Simulation summary

Within DFT (PBE), neutral Nb on the Hf site in NbHfCN (space group P4/mmm, No. 123) (periodic cell with 32 atoms) is found to have a density of states within about 0.4 eV of the Fermi level of 0.362 states/eV per atom.